Calculated properties

DFT (PBE) gives ordered AlAs0.5Sb0.5 [P3m1] a bulk elastic modulus of 56 GPa. DFT (PBEsol) predicts that Hg3Cd3S3TeSe2(10-10) surface [P31m] (19.3 Å thick film) has a surface formation energy of 0.23 J/m2. PBE+D3 predicts that Cd2CaP2(11-20) surface [P-3m1] (4.3 Å thick film) has a CBM depth below vacuum of 3.20 eV. Experimentally, unstrained Li3N (P6/mmm) has a band gap of 2.2 eV (300 K). DFT (PBEsol) gives Li3N [P6/mmm] (under +1% of biaxial strain in the (0001) plane) a computed widest gap in the density of states around EF of 1.058 eV and a computed E_gap (HOMO-LUMO) of 1.058 eV. DFT (PBE) gives a neutral N-site vacancy (next to 6 Al) in ordered Sc0.25Al0.75N [Pm-3m] (supercell size: 32 atoms, reference: pure elements) a formation energy of 5.26 eV. DFT (PBEsol) predicts that Ga substituting for Si in β-Si3N4 [P63/m] (1 in 12) (remark: doubtful: it includes the strain energy of another functional's geometry) has a substitution energy E_sub of 3.56 eV. r2SCAN meta-GGA predicts that the (101) surface of Cu2TlTe2 [I4/mmm] (3.9 Å film) (remark: doubtful: it includes the strain energy of another functional's geometry) has a surface formation energy of 0.25 J/m2. rev-vdW-DF2 gives CoMoTa2(110) surface [Fm-3m] (4.5 Å thick film) a magnetization M of 0.00 μB per atom.